DFT results

Within PET-OMAD-S (machine-learned potential), Sr3Mg2 [P4/mmm] is found to have a G_VRH of 10.67 GPa, a modulus of elasticity (Hill average) of 26.40 GPa, a C11 of 26.69 GPa, a C12 of 11.01 GPa, a C13 of 13.19 GPa and a C33 of 22.28 GPa.
Ca3Pd2Sn3 [C2/m] was studied in PET-OMAD-S (machine-learned potential), where its G_VRH equals 27.28 GPa, its modulus of elasticity (Hill average) equals 69.50 GPa, its Poisson's ratio (Hill) equals 0.274, its aggregate compressional wave velocity VP equals 3.847 km/s, its transverse elastic wave velocity in the polycrystal equals 2.148 km/s and its θD^el equals 246.2 K.